First-principles data

| Compound | Symmetry | Theory | Electron effective mass m* [mₑ] |
|---|---|---|---|
| UAg3I2Br6 | C2/m, #12 | r²SCAN+U | 9.80 |
| PaLiKSe3 | Cmcm, #63 | r²SCAN+rVV10 | 6.70 |
| MgSeO3·2H2O | P21/c, #14 | r2SCAN | 2.20 |
| Pb3Sb2Te2S4 | R-3m, #166 | r²SCAN+rVV10 | 0.15 |
| Li2KAs | Pmmn, #59 | r2SCAN | 0.29 |
| MnAg2TeO6 | R3, #146 | r²SCAN+U | 0.65 |
| RuBi3O7 | C2221, #20 | r2SCAN | 0.71 |
| C12H18ClIrO | P-1, #2 | r²SCAN+rVV10 | 9.20 |
| Tb3CeNa4S8 | R-3m, #166 | r2SCAN | 0.67 |
| YCsTe2 | R-3m, #166 | r²SCAN+rVV10 | 0.47 |
| Zr2ON2 | Cc | r2SCAN | 1.50 |
| rubidium trisulfide (Rb2S3) | Cmc21, #36 | r²SCAN+rVV10 | 0.63 |
| RbSeBr3 | P1, #1 | r²SCAN+rVV10 | 0.91 |
| KMgZnCl5 | C2/c | r²SCAN+rVV10 | 0.43 |
| C16H12ClFN2 | P-1, #2 | r²SCAN+rVV10 | 5.50 |
| C14H13N5O5S | P-1, #2 | r²SCAN+rVV10 | 36.00 |